Ga2TeSeS (Cc) (at 300 K) was studied in r2SCAN+rVV10, where its lattice thermal conductivity (a) equals 4.4 W/(m K), its lattice thermal conductivity (b) equals 3.6 W/(m K) and its lattice thermal conductivity (c) equals 6.0 W/(m K).
Within r2SCAN, thortveitite-type indium disilicate (at 300 K) is found to have a lattice thermal conductivity (a) of 9.2 W/(m K), a lattice thermal conductivity (b) of 8.1 W/(m K) and a lattice thermal conductivity (c) of 11 W/(m K).
Within r2SCAN+rVV10, NiIn2Se4 (P1) (at 600 K) is found to have a lattice thermal conductivity of 0.98 W/(m K), an isotopically pure lattice thermal conductivity of 0.99 W/(m K), a lattice thermal conductivity in 100 nm grains of 0.82 W/(m K), a lattice thermal diffusivity of 0.63 mm²/s, an isochoric heat capacity of 1.57 MJ/(m³ K) and a heat capacity weighted anharmonic linewidth percent of frequency of 3.8.
Zn4MnOS4 (Cm) (at 300 K) was studied in r2SCAN, where its lattice thermal conductivity (a) equals 12 W/(m K), its lattice thermal conductivity (b) equals 11 W/(m K) and its lattice thermal conductivity (c) equals 11 W/(m K).